First-principles data

transition-state theory on r2SCAN+rVV10 with PBEsol's prefactor run on single Mo atom adsorbed at the B step edge (triangular microfacet) of Rh(111) (remark: this method missed its lab check on barriers; the adatom is metastable, as it's lower once it enters or rearranges the surface; the slab's magnetism may be an artefact) finished: step-down hop rate per path at 25 °C = 3100 s⁻¹, step-down hop rate per path at 100 °C = 210000 s⁻¹, step-down hop rate per path at 250 °C = 2.6e+07 s⁻¹, step-down hop rate per path at 400 °C = 3.7e+08 s⁻¹